DFT results

Q: What does r²SCAN give for NaFeO(SO4) (C2/c)?
A: The density is 3.46 g/cm³, the energy above competing phases is 56 meV/atom and the cohesive energy is 4.56 eV/atom.